crystal, space group, system, functional, P–O nearest-neighbour bond length for charge +3 [angstrom], off-centre displacement of the P atom at charge +3 [angstrom], P–O nearest-neighbour bond length for charge +1 [angstrom], off-centre displacement of the P atom at charge +1 [angstrom], P–O nearest-neighbour bond length for charge -1 [angstrom], off-centre displacement of the P atom at charge -1 [angstrom]
MgAl2O4 spinel, Fd-3m, P on Mg's site, DD-RSH-CAM, 1.55, 0.01, 1.62, 1.03, 1.96, 0.61